{"compound": "Mn2FePtNi4Pd4", "space_group": "P1, no. 1", "method": "PET-OMat-S (machine-learned potential)", "heat of formation [eV per atom]": -0.14}
{"compound": "TaIrNiZn", "space_group": "I-4m2", "method": "PET-OMat-S (machine-learned potential)", "heat of formation [eV per atom]": -0.42}
{"compound": "epsilon-InSe", "system": "Mn_In (site 1 of 2), substitution level 1/16", "method": "rVV10", "energy of substitution [eV]": 1.03}
{"compound": "In2GeGa2Te5", "space_group": "Cm, no. 8", "system": "Pb_Ga (site 2 of 2), substitution level 1/6", "method": "DFT-PBEsol", "N(E) within ~0.4 eV of EF [states/eV per atom]": 0.380}